First-principles data

## PtS, (101) film, about 9 Å thick
SCAN results
E_vac − E_VBM: 5.55 eV

## InGaAlP₃ (010) in Cm, film 3.9 angstroms in thickness
r2SCAN results
E_vac − E_VBM: 5.93 eV

## AlTaO₄ (110) in I4₁md, film 9.2 angstroms in thickness
PBE results
E_vac − E_VBM: 7.95 eV

## Sb₂SeTe₂ in Pm, two-dimensional structure, 1-layer slab
HSE06@PBE results
remark: doubtful
E_vac − E_VBM: 5.25 eV